The reaction PH3(g) → PH2* + H* (dissociative adsorption; PH2 goes to the Si atom and H to the Ge atom) at two bonded surface atoms (bare Si and bare Ge) on Si(110) with H termination away from the reaction site (slab model with a 1.25 nm² lateral cell) was studied in HSE06-D3(BJ)//r²SCAN+rVV10 with a CCSD(T) cluster correction (remark: r2SCAN+rVV10 missed its lab check on barriers), where its barrier height referenced to the adsorbed state equals 0.92 eV, its ETS relative to separated reactants equals -0.16 eV and its reverse barrier equals 1.90 eV.